First-principles data

Task: estimate the transition-state theory on rev-vdW-DF2//r2SCAN+rVV10 result for RuO4 adsorbed on a full inhibitor layer of trimethoxy(propyl)silane (bound by Si(nPr)(OMe)3 + H* → SiC5H13O2* + CH4O; 2.8 per nm²), less one molecule per cell, on amorphous SiO2 with 4.1×10¹⁴ OH/cm² (1.45 nm² surface unit cell) (remark: not checked against measurements; one patch of a glass that a learned potential made; the slab has a lower form; with estimated vibrations).
Answer: activation energy for molecular desorption from the Arrhenius equation at 250 °C 0.43 eV, lg(k_des/s⁻¹), molecular desorption, T = 150 °C 10.2, lg(k_des/s⁻¹), molecular desorption, T = 250 °C 11.2 and lg(k_des/s⁻¹), molecular desorption, T = 350 °C 11.9